Computed values

1. monoclinic Ta11W5 (Pm): r2SCAN+rVV10, for the best-conducting or the mean polarisation (remark: above a zero of ε1 at 1.88 eV that is too damped to count) lowest plasmon energy (best-conducting or mean polarization) 23.52 eV
2. orthorhombic TaGa2 (Cmcm): r2SCAN, for the best-conducting or the mean polarisation (remark: above a zero of ε1 at 1.77 eV that is too damped to count) lowest plasmon energy (best-conducting or mean polarization) 16.98 eV
3. monoclinic Bi (C2/m): r2SCAN, for the best-conducting or the mean polarisation (remark: above a zero of ε1 at 4.19 eV that is too damped to count) lowest plasmon energy (best-conducting or mean polarization) 14.93 eV
4. FeCo4Al (C2/m): r2SCAN, for the best-conducting or the mean polarisation (remark: above a zero of ε1 at 5.99 eV that is too damped to count) lowest plasmon energy (best-conducting or mean polarization) 16.76 eV
5. rhombohedral Li2SrZn2Si2 (R-3m): r2SCAN, for the best-conducting or the mean polarisation lowest plasmon energy (best-conducting or mean polarization) 0.82 eV
6. ThNi2P2 (Pnma): r2SCAN, for the best-conducting or the mean polarisation (remark: above a zero of ε1 at 0.78 eV that is too damped to count) lowest plasmon energy (best-conducting or mean polarization) 17.45 eV
7. O3-NaTiO2 (R-3m): r2SCAN, for the best-conducting or the mean polarisation lowest plasmon energy (best-conducting or mean polarization) 2.00 eV
8. hexagonal TbMgPd (P-62m): r2SCAN, for the best-conducting or the mean polarisation (remark: above a zero of ε1 at 2.73 eV that is too damped to count) lowest plasmon energy (best-conducting or mean polarization) 11.73 eV
9. Sr4V3O10 (I4/mmm): r2SCAN, for the best-conducting or the mean polarisation lowest plasmon energy (best-conducting or mean polarization) 1.32 eV
10. Sc3Zn11 (Immm): r2SCAN, for the best-conducting or the mean polarisation (remark: above a zero of ε1 at 2.15 eV that is too damped to count) lowest plasmon energy (best-conducting or mean polarization) 13.14 eV
11. tetragonal Ti2NbBi (P4/mmm): r2SCAN, for the best-conducting or the mean polarisation (remark: above a zero of ε1 at 0.57 eV that is too damped to count) lowest plasmon energy (best-conducting or mean polarization) 17.56 eV
12. orthorhombic Nb2BC (Cmcm): r2SCAN, for the best-conducting or the mean polarisation (remark: above a zero of ε1 at 1.30 eV that is too damped to count) lowest plasmon energy (best-conducting or mean polarization) 22.61 eV